{"formula": "OH-terminated a-InGaZnO4, reconstructed, then dosed with HCl at 5.2 nm⁻²", "case": "recoil ejection of ZnCl from the surface, kick along the outward normal to the group ZnCl as a whole, which has 1 Zn-O and 2 Zn-Cl bonds to the surface and whose Zn lies 1.47 Å below the highest atom, 1.16 nm² cell at 0 K", "xc": "r2SCAN molecular dynamics", "remark": "not checked against measurements; a learned potential made the glass", "est. post-escape outward K.E. of ZnCl2 (recoil energy 4.243 eV) [eV]": 0.09, "est. post-escape outward K.E. of ZnCl2 (recoil energy 5.36 eV) [eV]": 1.02, "est. post-escape outward K.E. of ZnCl2 (recoil energy 8.872 eV) [eV]": 3.71}